DFT results

1. MoCoSi (Imma): DFT-r2SCAN net magnetic moment μ 0.00 μB/atom
2. CaGePN3 (Pna2_1, #33): DFT-r2SCAN net magnetic moment μ 0.00 μB/atom